Computed values

[PBEsol+SOC] ε-Pu (#229) (remark: not the ground state): magnetization M = 5.10 Bohr magnetons per atom
[PBEsol] ordered Si0.5Ge0.5 (#58): aggregate shear-wave velocity V_S = 3.794 km s⁻¹, Debye temperature from elastic constants = 449.9 K
[SevenNet-l3i5 (machine-learned potential)] Ni2Rh3 (#166): V/N = 13.2 Å³ per atom
[HSE06] Ag6SeO6 (#148), under biaxial strain of +2% in the (11-20) plane, other dimensions fixed: calculated direct gap E_g,dir = 1.364 eV, energy difference ΔE with respect to the unstrained lattice = 3.511 meV atom⁻¹, mean in-plane stress σ_∥ (positive = tensile) = 2.265 GPa
[r2SCAN] GaAlAsSb (P2/m): ΔE_f = -0.15 eV/atom
[PBEsol] CdPb2Te3 (#139): near-Fermi-level density of states (DOS, window half-width ≈ 0.2 eV) = 0.148 states/eV per atom, arithmetic mean of the Voigt and Reuss shear moduli = 23.61 GPa, Hill Young's modulus E_H = 60.48 GPa, elastic tensor component C11 = 73.11 GPa, elastic tensor component C12 = 44.81 GPa, elastic tensor component C13 = 15.75 GPa
[GLLB-SC] CSe2 (#166) (remark: doubtful): electron band mass = 1.89 m_0
[PBEsol] Mg5ZnS2Te4 (P3m1): electron band mass = 0.19 m_0
[PET-OMat-S (machine-learned potential)] PdLa2P2 (#194), under 1.5 GPa pressure: V/N = 23.3 Å³ per atom
[r2SCAN] ordered TaPtAl0.5In0.5 (#115): V/N = 19.2 Å³ per atom
[RPA@PBEsol] AlPdMg2 (#123) (remark: doubtful: it includes the strain energy of another functional's geometry): ΔE_f = -0.39 eV/atom
[HSE06+D3(BJ)] O (#92), under 6 GPa pressure: magnetization M = 1.00 Bohr magnetons per atom
[WC] Pb2NiCoZr2 (#115): near-Fermi-level density of states (DOS, window half-width ≈ 0.2 eV) = 1.026 states/eV per atom, electron spin polarization in an energy window around E_F = -38.08 %, largest on-site spin moment = 0.534 μB
[PBEsol] BiInNa2I6 (#146) (remark: doubtful): electron band mass = 0.53 m_0
[HSE06] AlAuGeSe4 (#82): calculated direct gap E_g,dir = 1.873 eV, arithmetic mean of the Voigt and Reuss shear moduli = 21.66 GPa, Hill Young's modulus E_H = 54.55 GPa, elastic tensor component C11 = 55.43 GPa, elastic tensor component C12 = 24.98 GPa, elastic tensor component C13 = 30.32 GPa
[HSE06] BiScPb2O6 (#148), uniaxial strain ε = +0.75% along [0001]: ⟨ε_⊥⟩ = -0.142 %